First-principles data

r2SCAN meta-GGA gives the helium interstitial in Al3Ni2 (#164) (ground-state configuration, He adjacent to 8 Al and 6 Ni) a partial charge on helium from Bader analysis of -0.14 e and a helium atomic volume V from Bader partitioning of 5.1 Å³.
HSE06 hybrid DFT gives interstitial H near the a-La2O3/a-HfO2 interface (5.2 Å inside a-HfO2 from interface 1, coordinated by 1 O (q = +1) or 3 Hf (q = -1)) (remark: one site in one model) a total spin moment in charge state -1 of 0.00 Bohr magnetons, a closest-neighbor bond length of the H atom, to Hf, charge state -1 of 1.954 Å and an IAO charge on the hydrogen atom (q = -1) of -0.25 e.
rev-vdW-DF2//r2SCAN+rVV10 predicts that the etch step HBr(g) → Br (on 2 Zn) + H (on 1 O), with the surface's O-Zn formed, and F-Zn and O-Zn parted (HBr splitting its H-Br bond, starting over Zn and O) on fluorinated wurtzite ZnO(10-10), with 11.9 F per nm² (1.34 nm² cell) (remark: not checked against measurements; the surface is metastable, as it has a lower form) has an E_ads of the reactant (negative if bound) of -0.27 eV and a ΔE_rxn from isolated reactants to product of -1.08 eV.
r2SCAN + one-dimensional multiphonon theory with HSE06 coupling predicts that a silicon substitutional on yttrium in C-type Y2O3 (Y site with O coordination number 6 and average bond distance 2.28 Å, supercell moment 1 μB for charge 0, 0 μB for charge -1, metastable atomic arrangement for charge -1) (remark: one charge is never the lowest (negative U); a lower electronic state was found; one charge would lose its carrier to a band; such values missed their lab check badly, and real capture can be far faster) has an electron capture cross section by direct multiphonon emission at 300 K for the defect in charge state 0 of 1.7e-18 cm².
transition-state theory with Eckart tunneling on ωB97M-V//ωB97X-D3(BJ) predicts that the bimolecular gas-phase abstraction step NH2 + SiH3N(CH3)2 → NH3 + SiH3N(CH2)(CH3) has a log10 of the ratio of reaction rate to collision rate at 100 °C in the high-pressure limit of -5.9, a log10 of the ratio of reaction rate to collision rate at 200 °C in the high-pressure limit of -5.5, a log10 of the ratio of reaction rate to collision rate at 300 °C in the high-pressure limit of -5.3 and a log10 of the ratio of reaction rate to collision rate at 400 °C in the high-pressure limit of -5.0.
DD-RSH-CAM predicts that a magnesium substitutional on aluminum in rhombohedral AlLaO3 (#167) (remark: r2SCAN misplaces the host's 4f levels; a lower state may be missing; the host's gap may be too wide; this method missed its lab check) has a (+/-) transition level above the valence band of 1.12 eV and a (+/-) transition level below the conduction band of 5.29 eV.
LAK on r2SCAN geometries gives a Zn atom (bonded to 4 O; 2.84 Å from the defect) at an O vacancy with one H 2.5 Å away (charge -1; as H on metal; the missing O was bonded to 1 In and 3 Zn; the metals nearest to the vacant site are Zn at 1.5 Å, Zn at 1.7 Å, In at 2.1 Å, Zn at 2.1 Å and Zn at 3.1 Å) in amorphous In-Zn oxide (In:Zn = 1:3) (remark: such values missed their lab check; a learned potential made the glass; it may ionize in a larger cell; metals trap two of the electrons, and in HSE06 such forms are almost never as stable as charge +1; the sign means little, as η is near 1) a ⁶⁷Zn quadrupole coupling C_Q (eQV_zz/h) of 18.3 MHz.
rev-vdW-DF2 gives the reaction Ru(Me-amd)2(CO)2(g) + 17/3 O3(g) → Ru(s) + 6 CO2(g) + 4 HCN(g) + 7 H2O(g) (Me-amd: N,N'-dimethylacetamidinate) (remark: this method missed its lab check, putting depositions too far uphill) an electronic energy change of the reaction, ΔE of -37.07 eV, a ΔrG at 200 °C, pi = 1 bar for every gas of -44.33 eV, a ΔrG at 300 °C, pi = 1 bar for every gas of -45.79 eV and a ΔrG at 400 °C, pi = 1 bar for every gas of -47.24 eV.
RPBE on r2SCAN geometries predicts that B on Pd's site in amorphous Pd80Si20 (mean over sites) (remark: not checked against measurements; a learned potential made the glass; only 2 sites gave a value; sites were chosen for an easy hop of the host's atom) has a barrier to jump into a neighbouring Pd vacancy of 0.88 eV.
r2SCAN meta-GGA gives a Ga atom (bonded to 5 O at 1.88 to 2.04 Å) in amorphous indium gallium oxide with an atomic In:Ga ratio of 3:1 (defect-free, melt-quenched sample 8) (remark: such values missed their lab check; a learned potential made the glass) a C_Q(⁷¹Ga) of 18.2 MHz and a quadrupolar asymmetry of 0.53.
HSE06 hybrid DFT gives the gold interstitial in alpha-Al2O3 (#167) (lowest formation energy configuration for each q) (remark: not checked against measurements) a change in charged-state formation energy at EF = VBM, q = +1, hydrostatic ΔV/V = -1.5% of 588 meV, a change in charged-state formation energy at EF = VBM, q = +1, hydrostatic ΔV/V = +1.5% of -575 meV, a change in defect formation energy at -2% biaxial strain in the (001) plane for charge state +1, with the Fermi level at the VBM of 1034 meV, a change in defect formation energy at +2% biaxial strain in the (001) plane for charge state +1, with the Fermi level at the VBM of -719 meV, a change in defect formation energy at -1% strain under uniaxial stress along [100] for charge state +1, most favorable orientation, Fermi level at the VBM of 158 meV and a change in defect formation energy at +1% strain under uniaxial stress along [100] for charge state +1, most favorable orientation, Fermi level at the VBM of -163 meV.
r2SCAN on r2SCAN+rVV10 geometries predicts that reacted H2O2 (split into 2 × OH (on Si)) on H-terminated Si(110) (one H per top-layer Si atom) (θ = 0.80 nm⁻²) (remark: other products may be lower) has a change in vacuum level on adsorption (after minus before) of -0.27 eV.
PBE0-D3(BJ)//ωB97X-D3(BJ) predicts that the reactant complex for gas-phase oxidative addition of SiH2Cl2 to CoH(PF3)3 to give CoH2(SiHCl2)(PF3)3 (spin singlet) (remark: not checked against measurements) has a ΔH(298 K) relative to separated reactants of -60.0 kJ mol⁻¹.
RPBE ΔSCF on r2SCAN+rVV10 geometries gives a surface Mo atom (bonded to 10 Mo, and to O of the adsorbate; 0.1 Å above the adsorbate-free surface's top heavy atom; one of 3 alike) beside intact adsorbed Si(nPr)(OMe)3 on bare Mo(110) slab (θ = 0.65 nm⁻²) (remark: its lab check passed, but had no case like this; at best metastable, as a reacted form is lower) a Mo 3d5/2 binding energy (referenced to the Fermi level, calibrated to one measured line) of 227.78 eV and a molybdenum 3d5/2 core-electron binding energy shift (ΔCEBE) from the same level in the substrate of -0.11 eV.
HSE06 ΔSCF on r2SCAN+rVV10 geometries gives a surface Hf atom (bonded to 5 O, and to F of the adsorbate; 4.0 Å below the adsorbate-free surface's top heavy atom) beside reacted XeF2 (split into Xe (with no bond to the surface) and 2 × F (on Hf)) on amorphous HfO2 surface with F at an areal density of 6.7 atoms/nm² (θ = 0.84 nm⁻²) (remark: its lab check passed, but had no case like this; one small patch, and a learned potential made the glass; the surface is metastable, as it has a lower form; its calibration, in a metal, may not carry over; other products may be lower; less sure for a transition metal in a compound) a Hf 4f7/2 binding energy (referenced to the vacuum level of the adsorbate-free surface, calibrated to one measured line) of 22.31 eV.
r2SCAN meta-GGA predicts that a nitrogen substitutional on oxygen in periclase (MgO) (spin-polarized, total moment 1 μB at charge state +2 and 2 μB at charge state +1) (remark: one charge is never the lowest (negative U); a lower electronic state was found; one vibration describes it poorly; one charge would lose its carrier to a band; from an extrapolated curve; such barriers missed their lab check, and real ones can be far lower) has a ΔEb for electron capture, q = +2 (classical, from potential energy curves along the configuration coordinate) of 0.17 eV and a classical thermal barrier for hole capture from the 1D configuration-coordinate model, starting charge state +1 of 1.60 eV.
DFT (PBEsol) predicts that a single Bi adatom at a close-packed step on the Ir(100) surface (remark: the same calculation in r2SCAN+rVV10 missed its lab check on barriers) has a hopping activation energy on the upper side of the step, on the terrace of 0.950 eV, an Ea for hopping along the step foot of 0.523 eV, a barrier for adatom descent by rolling over the step edge, from the upper-edge site of 1.270 eV and an Ehrlich–Schwoebel barrier for hopping (step-descent saddle energy minus terrace saddle energy) of 0.294 eV.
CCSD(T)//ωB97X-D3(BJ) gives gas-phase dissociative attachment (e + TiCl3(NSi2H6) → NSi2H6⁻ + TiCl3) (remark: not checked against measurements; some of this molecule's thresholds have a large triples correction) a thermodynamic threshold energy at 0 K of 1.03 eV.
r2SCAN+rVV10 gives a free-standing Hf0.5Zr0.5O2 slab (parent phase: monoclinic P21/c, orientation: (011), cation layers: 8) (alternating planes of hafnium and zirconium, uptake of 1 HF per 38 Å² cell on each face) (remark: the same calculation in HSE06 missed its lab check; sensitive to the arrangement of H; the k-mesh can miss a band edge) an E_vac − E_VBM(bulk) on the side with the higher vacuum level of 7.63 eV and an ionisation potential from the bulk valence band maximum at the lower-vacuum-level face of 7.56 eV.
r2SCAN+rVV10 gives a shorted capacitor of wurtzite AlN (0001) between Pt(111) electrodes (8 cation planes thick, fcc Pt strained to fit the film, abrupt single-domain model, with 1 N added for each outermost cation at its top interface, polarized away from the top interface, planes counted from the interface that the polarization points away from) (remark: not checked against measurements; an electrode reconstructed) a mean net Bader charge on the cations of cation layer 1 of 2.39 e, a mean net Bader charge on the cations of cation layer 2 of 2.40 e, a mean net Bader charge on the cations of cation layer 3 of 2.40 e, a mean net Bader charge on the cations of cation layer 4 of 2.40 e, a mean net Bader charge on the cations of cation layer 5 of 2.40 e and a mean net Bader charge on the cations of cation layer 6 of 2.40 e.
rev-vdW-DF2 predicts that SiI2CH2CHCH2(a) → SiICH2CHCH2(a) + I(a) on CoSi2(110)-Co/Si (remark: not checked against measurements; the surface itself rearranges) has a ΔE_rxn (species adsorbed separately) of -0.16 eV.
r2SCAN+rVV10 predicts that the reaction SiHCl3(g) → SiHCl2* + Cl* (dissociative adsorption; SiHCl2 goes to the Ge atom and Cl to the B atom) at the two atoms of one dimer (bare Ge and bare B) on otherwise H-covered Ge(001)-2×1 (2.56 nm² cell) (remark: its electronic state is in doubt) has a ZPE(product) − ZPE(separated reactants) of 0.00 eV.
ωB97M-V/SMD//B3LYP-D4 predicts that acidic Sc–O hydrolysis (cluster: ScCl2(H2O)-OSc(OH)2(H2O), model for: Sc2O3, etchant: aq. H3O⁺) (3 extra explicit H2O, [etchant] = 1 M, hydrolysis pathway) (remark: this method missed its lab check; includes the metal's uptake of water; the metal may hold too few waters; forms with a further bridge, which can be much lower, were left out) has a ΔG(separated reactants → reactant complex) at 25 °C of -145.9 kJ mol⁻¹, an activation free energy ΔG‡ for breaking the Sc-O bond at 25 °C (referenced to infinitely separated reactants) of -86.6 kJ mol⁻¹ and a relative free energy of the product complex (PC) at 25 °C, with the sum of the isolated reactants set to zero of -102.8 kJ mol⁻¹.
rev-vdW-DF2 gives the band of the antisymmetric C-H stretch of CH3 bonded to N (the lower in wavenumber of 2 such; one mode per cell) at the reacting site after the step Hf(NEtMe)4 → Hf(NEtMe)3* + NEtMe* on p(2×2) buckled-dimer reconstruction of clean Ge(100) (1.3 nm² supercell) (remark: the product may have lower forms) a harmonic normal-mode frequency of 2889 cm^-1.
HSE06 ΔSCF on r2SCAN+rVV10 geometries predicts that an N atom (in C8H26N4Sn; bonded to 2 C and Sn; accepting an H bond from O) of reacted Sn(NMe2)4 (turned into C8H26N4Sn (with H2 from the slab, on Ge)) on OH/H-terminated Si0.5Ge0.5(100) (OH on Si and H on Ge of each dimer, alternating sides along the row) (θ = 0.82 nm⁻²) (remark: not checked against measurements; one random arrangement of the alloy; other products may be lower) has a ΔEB(N 1s) vs. gas-phase Sn[N(CH3)2]4 (N bonded to 2 C and Sn) of -0.46 eV.
ωB97X-D3(BJ) gives the gas-phase RuHCl3 + AlH3 ligand-exchange product complex before dissociation into RuH2Cl2 and AlH2Cl (spin singlet) a Ru–Al bond length (additional bond between the reactants) of 2.63 Å, a Mayer bond order of the additional Ru–Al bond between the two reactants of 0.41, a Ru–H bond length (additional bond between the reactants) of 1.59 Å, a Mayer bond order of the additional Ru–H bond between the two reactants of 0.70, a Cl–Al bond length (additional bond between the reactants) of 2.18 Å and a Mayer bond order of the additional Cl–Al bond between the two reactants of 0.79.
ωB97M-V/C-PCM//B3LYP-D4 gives the aqueous cleavage of the Sn-O bond of Sn(OH)3-OIn(OH)2(H2O) (a cluster model of an oxide of In, Ga, Zn or Sn, such as IGZO or ITO) by acid hydrolysis with H3O⁺ (3 further explicit waters, etchant at 1 mol/L, hydrolysis) (remark: this method missed its lab check; the metal has fewer neighbors than in many solids, so may react far more easily than its film; the metal may hold too few waters; ωB97M-V's barriers on metals are below measured ones; forms with a further bridge, which can be much lower, were left out) a Gibbs free energy barrier at 25 °C (largest rise from the reactants or any preceding minimum) of 53.6 kJ mol⁻¹ and a log10(k_Eyring/s⁻¹) per bond at 25 °C with 1 mol/L etchant of 3.4.
rev-vdW-DF2 gives Ga in place of one Si atom 2.1 Å below the Sc-terminated ScSi(010) surface (axes c < a < b) (remark: run without spin, though it may be magnetic) a height of Ga relative to the top atomic plane of the clean surface of -2.08 Å, an off-site relaxation distance of gallium of 0.01 Å, a distance between Ga and the closest Si atom of 2.52 Å, a distance between Ga and the closest Sc atom of 2.76 Å, a net charge on gallium (Bader partitioning) of -1.16 e and a maximum atomic displacement d_max in the host of 0.03 Å.
HSE06 on r2SCAN+rVV10 geometries predicts that orthorhombic antipolar ZrO2 (space group No. 61, Pbca) containing uncompensated oxygen vacancies on 3.12% of the O sublattice (sharing the in-plane lattice of the polar phase's (001) film at 0% biaxial strain, in the orientation where its own energy is lowest, Zr32O62 computational cell) (remark: not checked against measurements) has a relative energy (polar Pca2_1 film = 0) of -9.8 meV per formula unit.
r2SCAN meta-GGA gives the Σ11 (113)[1-10] symmetric tilt grain boundary in fluorite NiSi2 (T = 0 K, tension along the boundary normal with fixed in-plane cell, 42-site bicrystal 3.8 Å wide at its narrowest, 12 Å boundary separation, cutoff 450 eV, ε referenced to the clean bicrystal's length) a d(Si–Si) of the most-stretched pair at the stress maximum of 3.26 Å, a largest empty-sphere radius at the maximum stress, measured to nuclear centers of 2.3 Å and a largest in-plane relative displacement of adjacent atoms at the maximum stress of 0.2 Å.
RPBE//r2SCAN+rVV10 gives the reaction Cu* + dmpe(g) → Cu(dmpe)* (dmpe = 1,2-bis(dimethylphosphino)ethane) at a top Cu atom (originally bonded to 4 Cl) on CuCl2 (001) surface (surface unit cell of 1.67 nm²) (remark: not checked against measurements; a lower magnetic state may exist; a state may be metastable; its electronic state is in doubt) a reaction energy of ligand uptake of -0.51 eV.
r2SCAN+rVV10 predicts that one He atom in silicon-rich hydrogenated amorphous silicon nitride (SiN:H) with 13% H (modelled as Si52N56H16) (at one cell's bottleneck, in a ring of 6 Si and 4 N atoms, centred 1.85 Å from the nearest atom of the undisturbed glass, closest contact He to N 2.12 Å, at the transition state) (remark: the glass is a bond-switching model) has a highest harmonic frequency of the guest (host atoms fixed) of 770 cm^-1 and an ω_harm of the guest (2nd highest mode, fixed host) of 310 cm^-1.